Computed values

formula & symmetry & functional & ΔH$_{f}$ [eV per atom] \\
\hline
orthorhombic Mg4 Ni1 O5 & Fdd2 & r2SCAN & -2.5 \\
cubic Cu3 La3 Sb4 & I-43d & r2SCAN & -1.0 \\